DFT results

Crystal & System & Method & Interatomic distance for the H-H bond made in the reaction [Å] & H–H Mayer bond order (bond formed in the reaction) \\
\hline
the reactant complex of the gas-phase protolysis MoH2(EtCp)2 + CH3OH → MoH(CH3O)(EtCp)2 + H2 & singlet & ωB97X-D3(BJ) & 1.90 & 0.03 \\